1. a-InGaZnO4 (low density, 4.75 g/cc), O atom (bonded to 1 In, 1 Ga and 1 Zn; 3.38 Å from the defect) at interstitial H (charge +1; as a hydroxyl; nearest metals Ga at 2.4 Å, In at 2.6 Å, Zn at 2.8 Å, Ga at 3.2 Å and Zn at 3.3 Å): DFT-r2SCAN (remark: such values missed their lab check; a learned potential made the glass) ¹⁷O NMR quadrupolar coupling parameter C_Q 5.23 MHz, EFG tensor asymmetry 0.27